DFT results

optB88-vdW gives the point defect Mg_{Ta} in tantalum sulfide TaS₂ (R-3m, rhombohedral) (1 in 8) (remark: doubtful) a near-Fermi-level density of states (DOS, window half-width ≈ 0.4 eV) of 0.373 states/eV per atom. GGA-PBEsol predicts that the titanium manganese iridium germanide TiMnIrGe (F-43m, cubic) has a modulus of rigidity (Hill average) of 107.8 GPa, an E_Hill of 282.0 GPa, an elastic tensor component C11 of 393.4 GPa, an elastic tensor component C12 of 169.0 GPa, an elastic tensor component C44 of 105.0 GPa and a Poisson's ratio (Voigt–Reuss–Hill average) of 0.307. PBEsol+D3(BJ) gives N substituting for S (site 3 of 5) in Rb4In2S5 (P-1) (10% N) a total magnetic moment per cell of 1 μB and a max. atomic spin moment ms of 0.904 μB. GGA-PBEsol gives the (11-20) surface of IrCo2Ag (R-3m) (5.3 Å film) a calculated bandgap of 0.00 eV.